DFT results

compound & symmetry & system & functional & remark & result \\
\hline
CaRu2B2 & Fddd & (111) surface & r²SCAN & - & work function 3.1 eV \\
Ag2CrO2 & P-3m1 & - & r²SCAN & - & net moment 0.6 μB per atom \\
ordered Rb0.5K0.5SrF3 & Pmc2_1, no. 26 & - & r²SCAN & - & energy of formation -3.6 eV per atom \\
AlGaN with 81% Al content doped with 10^19.1 cm⁻³ of silicon and grown at 1050 °C under Δμ(N) = −0.1 eV & - & - & r2SCAN (Freysoldt) & the most electrons that any dose of the donor gives & log10 of the doping limit per cm³ 16.59 \\
CaY2O4 & Fd-3m, no. 227 & - & r²SCAN & - & volume 16 Å³ per atom \\
Rh6PbAs4 & P-6m2, no. 187 & (0001)-oriented surface & learned potential, on a structure that it relaxed and DFT didn't & - & adsorption energy of N by a learned potential, which relaxed the structure -0.07 eV; adsorption energy of O by a learned potential, which relaxed the structure 0.62 eV; adsorption energy of N less that of O by a learned potential, which relaxed the structure -0.69 eV \\
UWO6 & R-3, no. 148 & - & r2SCAN+D4 & - & density 7.43 g/cm³; energy above competing phases 59 meV/atom \\
titanium nitride fluoride & R-3m, no. 166 & - & r2SCAN+rVV10 & - & density 4.06 g/cm³; energy above competing phases 160 meV/atom; cohesive energy 5.95 eV/atom \\